Computed values

| Formula | Space group | Case | Functional | Remark | Result | measured |
|---|---|---|---|---|---|---|
| a-In–Ga–Zn–O with cation ratio In:Ga:Zn = 3:2:1 | - | O atom (bonded to 3 In and 1 Zn; 3.87 Å from the defect) at an O vacancy (charge 0; the missing O was bonded to 3 In and 1 Ga; nearest metals In at 1.4 Å, Ga at 2.1 Å, In at 2.3 Å, In at 2.6 Å and Zn at 3.3 Å) | r2SCAN meta-GGA | not checked against measurements; a learned potential made the glass; it may ionize in a larger cell; with the core hole its sign may differ | O 1s binding energy shift in the initial-state approximation, relative to the O mean in the pristine film 0.05 eV; initial-state ΔBE(O 1s) vs. the same atom without the defect -0.41 eV | - |
| isolated system of one neutral lithium atom and one neutral cadmium atom | - | energies in the center-of-mass system, classical scattering by the repulsive branch of the lowest state identified | scalar-relativistic CCSD(T) | not checked against measurements | MTCS at 100 eV 2.12 Å²; MTCS at 300 eV 1.09 Å²; MTCS at 1000 eV 0.463 Å²; MTCS at 3000 eV 0.186 Å² | - |
| gallium(III) nitride | - | Rh atom occupying a Ga lattice site, total magnetic moment 2 μB for q = 0 and 3 μB for q = -1 | HISS | such barriers missed their lab check, and real ones can be far lower | classical electron capture barrier at charge 0 from the configuration coordinate diagram 0.45 eV; Marcus barrier for conduction-band electron capture by the 0 charge state 0.48 eV; Marcus barrier for valence-band hole capture by the -1 charge state 0.70 eV | - |
| 4H-carborundum | - | pair made of a N atom occupying a C lattice site and interstitial H, k configuration on the C sublattice, M(q = +1) = 1 μ_B, M(q = 0) = 0 μ_B | HISS | one charge is never the lowest (negative U); such values missed their lab check | relaxation energy in charge state +1, from the equilibrium geometry of charge state 0 0.81 eV; Huang–Rhys factor S for relaxation in charge state +1 from the geometry of charge state 0 12; effective phonon energy ħΩ in charge state +1, along the +1/0 configuration coordinate 64 meV; relaxation energy in charge state 0, from the equilibrium geometry of charge state +1 1.03 eV; Huang–Rhys factor S for relaxation in charge state 0 from the geometry of charge state +1 13; effective phonon energy ħΩ in charge state 0, along the +1/0 configuration coordinate 78 meV | - |
| CF2/Ta(110), clean surface | - | coverage 0.81 × 10¹⁴ cm⁻², molecular state | r2SCAN+rVV10 | this method missed its lab check; at best metastable, as a reacted form is lower in r2SCAN+rVV10 | ΔE_ads (negative means binding) -2.93 eV | - |
| SiO2 on polar GaN surfaces | - | Si atom (bonded to 3 O at 1.62 to 1.65 Å; 1.4 Å from the defect's centre; 4.0 Å into the amorphous SiO2 from the interface at the Ga face (0001) of GaN) at an O vacancy (charge 0; 3.6 Å into the amorphous SiO2 from the interface at the Ga face (0001) of GaN) in a stack | HSE06 hybrid DFT | one small model of the interface | ground-state IAO charge of Si 1.38 e | - |
| gas-phase dissociation WCl5(PMe3) → WCl4(PMe3) + Cl | - | - | PBE0-D3(BJ)//ωB97X-D3(BJ) | not checked against measurements | BDE at 0 K 2.70 eV | - |
| bare W(110) | - | reaction ZrCp(NMe2)3 → Zr(C5H5)(NMe2)2* + NMe2* (ZrCp(NMe2)3 = (cyclopentadienyl)tris(dimethylamido)zirconium), 1.13 nm² cell | rev-vdW-DF2//r2SCAN+rVV10 | r2SCAN+rVV10 missed its lab check on barriers; crowded by its periodic images | ETS − E(separated reactants) -2.68 eV | - |
| amorphous InGaZnO4 | - | O atom (neighbours Ga at 1.87 Å (which has 3 O), Ga at 2.00 Å (5 O), In at 2.07 Å (4 O); 2.39 Å from the defect) at an O vacancy (charge +1; the missing O was bonded to 2 In, 1 Ga and 1 Zn; nearest metals Ga at 1.7 Å, In at 2.4 Å, Zn at 2.6 Å, In at 2.8 Å and Zn at 3.2 Å) | HSE06 on r2SCAN geometries | a learned potential made the glass; this form is never the stable one in HSE06 | site-projected s spin magnetisation (PAW sphere) 0.007 electrons; p component of the local spin magnetization in the PAW sphere 0.061 electrons | - |
| one Ag atom on a substrate-free 1H-WSe2 single layer with an isolated Se vacancy in the upper atomic plane of Se | - | - | RPBE on r2SCAN+rVV10 geometries | the same calculation in r2SCAN+rVV10 missed its lab check | −ΔE_ads at the most stable site, relative to the free atom 1.26 eV; saddle-point energy for passing through, measured from the free-atom limit 4.20 eV; energy change from an adatom on the pristine sheet to the most stable site -1.19 eV; relative energy of the pass-through transition state (zero: adatom on pristine sheet) 4.27 eV | - |
| isolated system of one neutral palladium atom and one neutral antimony atom | - | putative electronic ground state | scalar-relativistic r2SCAN | - | relative energy E_rel of the second-lowest vs. the lowest electronic configuration found at 1.6 Å 0.08 eV; relative energy E_rel of the second-lowest vs. the lowest electronic configuration found at 1.8 Å 0.16 eV; relative energy E_rel of the second-lowest vs. the lowest electronic configuration found at 2 Å 0.14 eV; relative energy E_rel of the second-lowest vs. the lowest electronic configuration found at 2.4 Å 0.19 eV | - |
| aluminium nitride | - | P atom occupying a N lattice site, charge 0, atom: Al with 3 N at 1.87 to 1.88 Å and 1 P at 2.18 Å, 2.2 Å from the defect | HSE06 ΔSCF on r2SCAN geometries | such values missed their lab check, which had only other elements | Al 2p core-level shift relative to the perfect crystal -0.48 eV | - |
| ring-opening of surface-bound cyclo[CCHCHCHCH] into CHCHCHCCH* on the hafnium/nitrogen-terminated (100) facet of HfN | - | - | RPBE//rev-vdW-DF2 | not checked against measurements; the program warned about an electronic state | ΔE_rxn (species adsorbed separately) 0.91 eV | - |
| methylated amorphous SiO2 (a model of SiOCH), with 2.8 Si-CH3 and 1.4 OH per nm² | - | reaction O-H* + Ru(EtCp)(dmpd) → O-Ru(EtCp)* + Hdmpd (Ru(EtCp)(dmpd) = (2,4-dimethylpentadienyl)(ethylcyclopentadienyl)ruthenium) at a full inhibitor layer of acetic acid (bound by AcOH + OH* → C2H3O2* + H2O; 0.7 per nm²), 1.45 nm² cell, gas at 10 Pa | transition-state theory on rev-vdW-DF2//r2SCAN+rVV10 | not checked against measurements; one patch of a glass that a learned potential made; the slab may have a lower form; with estimated vibrations | Arrhenius activation energy for desorption of the gaseous product at 250 °C 1.30 eV; 250 °C desorption rate constant of the gaseous product, as log10(k/s⁻¹) 7.2 | - |
| hydroxylated α-Al2O3(0001) (15.3 bridging OH/nm²) | - | band of the O-H stretch of weakly hydrogen-bonded OH bonded to two Al (mixed with the O-H stretch of OH bonded to two Al; one mode per cell) at the reacting site after the step O-H* + SiH2Cl2 → O-SiH2Cl* + HCl, supercell cross-section 1.4 nm² | r2SCAN+rVV10 | such values missed their lab check in r2SCAN+rVV10; the product may have lower forms | harmonic frequency ω 3795 1/cm; harmonic frequency with H replaced by D 2763 1/cm | - |
| Nb | Im-3m | - | r2SCAN meta-GGA | - | length of lattice vector a 3.302 Å | a = 3.29 Å (bcc) |
| bare TiN(100) | - | surface Ti atom (bonded to 5 N, and to S of the adsorbate; 0.1 Å below the adsorbate-free surface's top heavy atom) beside intact adsorbed HexSH, coverage 0.86 per nm² | r2SCAN ΔSCF on r2SCAN+rVV10 geometries | its lab check passed, but had no case like this; its calibration, in a metal, may not carry over | Ti 2p3/2 BE (vs. EF, one-point calibration to experiment) 454.81 eV | - |
| β-trisilicon tetranitride | - | interstitial Au, charge -1, atom: Au with 5 Si at 2.61 to 3.09 Å and 9 N at 2.65 to 2.92 Å, part of the defect | HSE06 ΔSCF on r2SCAN geometries | such values missed their lab check, which had only other elements; the frozen core may make Au's shifts too large | Au 4f core-level binding energy shift relative to substitutional Au on the Si site in charge state -3 0.71 eV | - |
| reaction SiCH3* + H* → CH4* + Si* on Si-terminated TiSi(210) (axes b < c < a) | - | - | optB88-vdW//rev-vdW-DF2 | not checked against measurements | ΔE_rxn (species adsorbed separately) -0.17 eV | - |
| amorphous TiO2 with 4.1 OH per nm² | - | tricarbonyl(trimethylenemethane)ruthenium adsorbed on a full inhibitor layer of trimethoxy(propyl)silane (bound by Si(nPr)(OMe)3 + H* → SiC5H13O2* + CH4O; 2.0 per nm²), 1.46 nm² cell | optB88-vdW//r2SCAN+rVV10 | not checked against measurements; one patch of a glass that a learned potential made | E_ads of the molecule (negative = bound) -0.87 eV | - |
| In2O3 in the amorphous phase | - | In atom (bonded to 5 O at 2.05 to 2.27 Å), defect-free quenched configuration #3 | r2SCAN with semicore states | such values missed their lab check, which had only other elements; a learned potential made the glass | ¹¹⁵In quadrupolar coupling constant C_Q -253 MHz | - |
| the reaction AlCl2* → AlCl* + Cl* on Ni(111) | - | - | harmonic transition-state theory on RPBE//rev-vdW-DF2 | - | log10 of the forward rate coefficient in s⁻¹ at 200 °C 10.6; log10 of the forward rate coefficient in s⁻¹ at 300 °C 10.9; log10 of the forward rate coefficient in s⁻¹ at 400 °C 11.1; log10 kb (s⁻¹ per site, unit coverages) at 300 °C 10.4 | - |
| amorphous In-Ga-Zn oxide (In:Ga:Zn = 2:1:1) | - | In atom (bonded to 5 O; 2.65 Å from the defect) at interstitial H (charge +1; as a hydroxyl; nearest metals Ga at 2.4 Å, In at 2.7 Å, In at 2.8 Å, Ga at 2.9 Å and Zn at 3.0 Å) | LAK on r2SCAN geometries | such values missed their lab check, which had only other elements; a learned potential made the glass | ¹¹⁵In quadrupolar coupling constant C_Q 234 MHz | - |
| AlH2F/Ru(0001) adsorption system | - | - | rev-vdW-DF2 | - | shortest Al–Ru bond length between adsorbate and surface 2.52 Å; shortest H–Ru bond length between adsorbate and surface 1.68 Å; intramolecular Al–F bond length of the adsorbed species 1.66 Å; intramolecular Al–H bond length of the adsorbed species 1.93 Å | - |